1. neutral hydrolysis of the Si–N bond in SiH3-NHSiH3 (a cluster model of H-rich nitride or polysilazane) in aqueous solution, in neat water with 3 additional explicit waters, associative route: LC-ωPBE-D3(BJ)/SMD//B3LYP-D4 (remark: this method missed its lab check; ωB97M-V's Si-N barriers are far below those from measured etch rates) largest free energy barrier at 25 °C measured from the reactants or any preceding minimum 92.3 kJ/mol, log10 of the Eyring rate constant per bond (s⁻¹) in pure water at 25 °C -3.4
2. an N vacancy near the interface of Si3N4 on the polar faces of Al0.25Ga0.75N, 3.3 Å into the Al0.25Ga0.75N from interface 2, the N face, (000-1), of Al0.25Ga0.75N against Si3N4, at a site bonded to 1 Al + 3 Ga, Fermi level at the VBM of Al0.25Ga0.75N, against N2 molecules: HISS (remark: one site in one model; not checked against measurements) formation energy of the defect with charge q = +2 -0.31 eV, formation energy of the defect with charge q = +1 0.93 eV, formation energy of the defect with charge q = 0 4.71 eV, formation energy of the defect with charge q = -1 7.53 eV
3. beta-trisilicon tetranitride in P6_3/m, #176, interstitial C atom, overall spin moment 1 μB when the defect charge is -1, 0 μB when it is -2, metastable arrangement when it is -1: HSE06 + one-dimensional multiphonon theory (remark: from an extrapolated curve; other routes probably dominate; near or past the s-wave limit, so it only shows fast capture; depends on where the coupling is taken; such values missed their lab check badly, and real capture can be far faster) hole-capture cross section of the -2 charge state at room temperature, direct multiphonon process 1.4e-16 cm², hole-capture cross section of the -2 charge state at 150 K, direct multiphonon process 1.3e-16 cm², hole-capture cross section of the -2 charge state at 450 K, direct multiphonon process 2.5e-16 cm², Cp (300 K, direct multiphonon capture, defect charge q = -2 before capture) 1.6e-09 cm³/s, activation energy of the hole capture cross section near 300 K for charge state -2 0.02 eV
4. clean TiO2 anatase (101), ordered monolayer of the amine C10H6F17N (R-NH2 → RNH2*, R = 1H,1H,2H,2H-perfluorodecyl), 2.58 molecules/nm², 1 per cell: r2SCAN+rVV10 on rev-vdW-DF2 geometries (remark: this kind of calculation missed its lab check; such changes were mostly too negative) ΔWF upon coating (vacuum-level offset, band bending not included) -1.26 eV
5. SrTiO3 (perovskite, 4 f.u.) with Y-for-Ti substitution (×2) and O vacancy (×1), unstressed, most stable arrangement identified, Pm space group, pseudo-cubic notation with a ≤ b ≤ c: GGA-PBEsol (remark: not checked against measurements; omits the quantum motion that keeps real SrTiO3 non-polar; includes local shifts around the defects) mean Ti polar displacement ⟨ua⟩ 0.033 Å, average b-axis polar displacement of titanium atoms 0.056 Å, average polar displacement of Ti along c 0.000 Å, ionic polarization calculated from formal charges 2.2 μC cm⁻²
6. SiCl2CH3(ads) → SiClCH3(ads) + Cl(ads) on Si-terminated CoSi2(111): harmonic transition-state theory on RPBE//rev-vdW-DF2 log10(kf/s⁻¹) at 200 °C 9.9, log10(kf/s⁻¹) at 300 °C 10.4, log10(kf/s⁻¹) at 400 °C 10.7, log10 of the reverse rate constant in s⁻¹ at 300 °C, per site at unit coverages 10.6
7. tetra-auricupride (CuAu), r2SCAN-optimized geometry: r2SCAN + spin-orbit coupling + Boltzmann transport with a constant mean free path (remark: not checked against measurements; the lattice has imaginary phonons at 295 K in one or more functionals) transverse orbital magnetoresistance ratio averaged over three axes for field times mean free path of 100 T nm 0.84 %, transverse orbital magnetoresistance ratio averaged over three axes for field times mean free path of 1000 T nm 21 %, orbital contribution to the longitudinal magnetoresistance at Bλ = 100 T nm, averaged over x, y and z 0.13 %, orbital contribution to the longitudinal magnetoresistance at Bλ = 1000 T nm, averaged over x, y and z 2.5 %
8. gas-phase reaction SiF3(OEt) → SiF3 + OEt: r2SCAN-D4//PBE0-D3(BJ) (remark: not checked against measurements) bond dissociation energy at 298 K (as an enthalpy) 490.1 kJ/mol
9. SiO2 in the amorphous state, reaction Si-O + HCl → Si-Cl + H-O of one molecule with one Si-O bond, for cleavage of one 1.63 Å bond selected for a low transition-state energy, where the attacked Si has 4 O neighbors and the departing O has 2 Si neighbors, with an Si–O–Si angle of 122°: r2SCAN+rVV10 (remark: this method missed its lab check on reaction energies; a learned potential made the glass) reaction energy relative to the gas-phase molecule and the pristine glass (negative = exothermic) 0.37 eV
10. a-InGaZnO (In:Ga:Zn = 3:1:1), hydroxyl's H at an O vacancy holding two H (charge +2): r2SCAN meta-GGA (remark: such values missed their lab check, which had only other elements; a learned potential made the glass) site-averaged ²H NMR quadrupolar coupling magnitude C_Q (4 sites) 0.238 MHz, smallest absolute ²H quadrupole coupling constant C_Q among 4 sites 0.204 MHz, highest absolute value of C_Q(²H) across 4 sites 0.276 MHz, spread (1 s.d.) in the absolute value of the nuclear quadrupole coupling constant C_Q of ²H among 4 sites 0.035 MHz
11. Ir(111) with a terrace Cl coverage of 1.0 nm⁻², etch step *IrCl2 + *Cl → IrCl3(g) (the Ir is an adatom, and takes Cl from the terrace), 1.02 nm² surface cell: rev-vdW-DF2//r2SCAN+rVV10 (remark: not checked against measurements; a lower path may exist; other bonds change too; the open-shell product is less sure) overall energy barrier, desorption included (largest energy rise from any state to any later state) 4.37 eV
12. electron-impact ion-pair formation from gas-phase Sc(SH)3 yielding Sc(SH)2⁺ and SH⁻: PBE0-D3(BJ)//ωB97X-D3(BJ) (remark: not checked against measurements) thermochemical threshold Eth(0 K) 8.40 eV
13. gas-phase dissociative electron attachment e⁻ + MoOCl(OMe) → MoCl(OMe)⁻ + O: ωB97M-V//ωB97X-D3(BJ) (remark: not checked against measurements) thermochemical threshold Eth(0 K) 5.20 eV
14. amorphous indium-gallium oxide (3:1 In:Ga), In atom (bonded to 5 O at 2.08 to 2.22 Å), pristine, quenched model 2: r2SCAN meta-GGA (remark: such values missed their lab check, which had only other elements; a learned potential made the glass) quadrupole coupling constant C_Q of ¹¹⁵In 148 MHz, electric-field-gradient (EFG) asymmetry η 0.21
15. non-crystalline Al2O3 with 7.2 surface OH groups per square nanometer, reaction C4H10O3P* + H2 → BuPO3H2 + H* at a full inhibitor layer of butylphosphonic acid (bound by BuPO3H2 + OH* → PC4H10O3* + H2O; 5.4 per nm²), 1.11 nm² supercell: ωB97M-V//r2SCAN+rVV10 (remark: r2SCAN+rVV10 missed its lab check on layers' densities and losses; a higher saddle may lie on the way; one patch of a glass that a learned potential made; the reference surface relaxed to a lower form; the slab has a lower form) activation barrier from the adsorbed state 2.04 eV, transition-state energy relative to the separated reactants 1.96 eV
16. underdense amorphous InGaZnO4 of density 5.53 g/cm³, O atom (bonded to 1 In, 1 Ga and 2 Zn; 3.75 Å from the defect) at interstitial H (charge +1; as a hydroxyl; nearest metals Zn at 2.3 Å, Ga at 2.5 Å, In at 2.6 Å, Zn at 2.8 Å and In at 2.9 Å): LAK on r2SCAN geometries (remark: such values missed their lab check; a learned potential made the glass) C_Q(¹⁷O) 2.73 MHz
17. reaction MoHCp(CO)3(g) + 3/4 chd(g) → Mo(s) + 3/4 C6H6(g) + CpH(g) + 3/8 CH2CHCCH(g) + 3/2 CO2(g), chd: 1,3-cyclohexadiene: CCSD(T) with measured sublimation enthalpies ΔHr at 298 K -0.26 eV
18. the aqueous cleavage of the Ga-O bond of Ga(OH)2(H2O)-OGa(OH)2(H2O) (a cluster model of Ga2O3) by NH3, 3 further explicit waters, etchant at 1 mol/L, a path on which the metal first binds the new group: ωB97M-V/SMD//B3LYP-D4 (remark: this method missed its lab check; includes the metal's uptake of water; the metal may hold too few waters; forms with a further bridge, which can be much lower, were left out) Gibbs energy change ΔG for forming the prereaction complex from the separated reactants at 25 °C -20.9 kJ/mol, free energy of the Ga–N bond-forming transition state TS1 relative to the isolated reactants at 25 °C 17.4 kJ/mol, G(intermediate) − G(separated reactants) at 25 °C (bond intact, new non-aqua ligand on the metal) -14.8 kJ/mol, ΔG_TS2 relative to the free reactants (Ga-O breaking, T = 25 °C) 12.3 kJ/mol, Gibbs energy ΔG of the post-reactive complex relative to the reactants at infinite separation (25 °C) -2.3 kJ/mol
19. elementary step AlCl3F* → AlCl2F* + Cl* at the Al/Ir-terminated (110) surface of IrAl: rev-vdW-DF2 (remark: this method missed its lab check) transition-state energy relative to the adsorbed reactant 0.46 eV
20. gas-phase reaction Sc(OEt)3 → ScH(OEt)2 + MeCHO: CCSD(T)//PBE0-D3(BJ) (remark: not checked against measurements; the saddle lies below the separated products) one-step activation enthalpy at 298 K 148.4 kJ/mol
21. the gas-phase dissociation ZrClBr2⁻ → ZrClBr⁻ + Br: ωB97M-V//ωB97X-D3(BJ) (remark: not checked against measurements; a ground state's spin is unsure) energy of dissociation at 0 K 4.40 eV
22. isolated neutral F–K atom pair, most stable electronic state found, E = 0 for the dissociated atoms: scalar-relativistic r2SCAN (remark: not checked against measurements) interaction potential at an internuclear distance of 0.9 Å 50.24 eV, interaction potential at an internuclear distance of 1 Å 31.40 eV, interaction potential at an internuclear distance of 1.1 Å 20.18 eV, interaction potential at an internuclear distance of 1.2 Å 12.79 eV, interaction potential at an internuclear distance of 1.3 Å 7.355 eV, interaction potential at an internuclear distance of 1.4 Å 3.258 eV
23. gas-phase dissociative electron attachment e⁻ + InEt → In⁻ + C2H5: ωB97M-V//ωB97X-D3(BJ) (remark: not checked against measurements; an atom's spin-orbit lowering may be too small) thermochemical threshold Eth(0 K) 1.69 eV
24. the gas-phase reaction [BMe2Cl]2 → 2 BMe2Cl: ωB97M-V//PBE0-D3(BJ) (remark: not checked against measurements; the dimer is a loose pair) enthalpy of dissociation at 298 K 13.3 kJ/mol, free energy change ΔG for the reaction at 298 K, 1 bar -26 kJ/mol, free energy change ΔG for the reaction at 500 K, 1 bar -59 kJ/mol, free energy change ΔG for the reaction at 700 K, 1 bar -92 kJ/mol
25. an interstitial O2 molecule in amorphous In-Ga-Zn oxide (In:Ga:Zn = 3:1:2), at a site beside a void where it rests at charge 0 as a triplet O2 molecule, with O bonded to no metal, and O bonded to no metal: HSE06 (relaxed in HSE06) (remark: a learned potential made the glass; not checked against measurements, and a related check on crystals missed; one site in one model) effective electron–electron correlation energy U 0.49 eV
26. wurtzite GaN in P63mc, Si on N's site, charge -1: r2SCAN meta-GGA (remark: such values missed their lab check) mean N 1s BE shift vs. defect-free bulk in the initial-state approximation (5 atoms 3.3 Å from the defect centre, lower-valued of 2 groups at this distance) -0.51 eV, N 1s BE(defective) − BE(pristine), initial state only, 6-atom mean for the higher-valued of 2 kinds of site at 3.3 Å from the defect centre -0.46 eV
27. gas-phase reaction Hf(N(CH3)2)3Cp + SiH3NHSiH3 → Hf(N(SiH3)2)(N(CH3)2)2Cp + HN(CH3)2, second reactant: a molecular model of an imide bridge; surface modeled: silicon nitride: PW6B95-D3(BJ)//ωB97X-D3(BJ) (remark: not checked against measurements) activation enthalpy at 298 K relative to the separated reactants on the singlet surface 6.4 kJ/mol
28. the gas-phase dissociative electron attachment e⁻ + GeH3(NEt2) → GeH3 + NEt2⁻: B2GP-PLYP-D3(BJ)//ωB97X-D3(BJ) (remark: not checked against measurements) thermochemical threshold Eth(0 K) 2.35 eV
29. zinc blende AlN with Mg on 12.5% of the cation sites and Si on 12.5% of the cation sites, stress-free, one quasi-random Al36Mg6Si6N48 cell: GGA-PBEsol (remark: not checked against measurements) total energy relative to the wurtzite structure 6.6 meV per formula unit
30. amorphous indium-gallium oxide (1:2 In:Ga), O atom (neighbours Ga at 1.81 Å (which has 4 O), Ga at 1.90 Å (6 O), In at 2.02 Å (5 O); 2.5 Å from the defect) at an O vacancy holding one H (charge +1; as H on metal; the missing O was bonded to 2 In and 2 Ga; nearest metals Ga at 1.8 Å, Ga at 2.2 Å, In at 2.3 Å, In at 2.7 Å and Ga at 3.5 Å): LAK on r2SCAN geometries (remark: such values missed their lab check; a learned potential made the glass; includes a lasting rearrangement of the glass) C_Q(¹⁷O) 5.06 MHz, electric-field-gradient (EFG) asymmetry η 0.06
31. In-alloyed AlN in the layered hexagonal phase (layers held flat, 8.33% In on cation sites, ordered in full columns along c), Al44In4N48 supercell, cell shape and volume relaxed to zero stress: r2SCAN+rVV10 (remark: not checked against measurements) total energy relative to the wurtzite structure 289.5 meV per formula unit
32. polar orthorhombic zirconium oxide, interstitial Mg atom: r2SCAN with HSE06 band edges (remark: the carriers may be the host's own; a lower state may be missing; a further charge may be stable) most positive stable charge state 2 e, lowest stable charge state q 0.00 e